Within r²SCAN, an O atom (bonded to 2 In and 1 Zn; 2.87 Å from the defect) at an O vacancy holding one H (charge +1; as H on metal; the missing O was bonded to 1 In, 1 Ga and 2 Zn; nearest metals Ga at 1.9 Å, Zn at 2.4 Å, Zn at 2.5 Å, In at 2.8 Å and Ga at 3.3 Å) in amorphous InGaZnO4 (cooled at 270 K/ps) (remark: such values missed their lab check; a learned potential made the glass) is found to have a nuclear quadrupole coupling constant C_Q of ¹⁷O of 4.32 MHz and an asymmetry ηQ of the quadrupole coupling tensor of 0.36.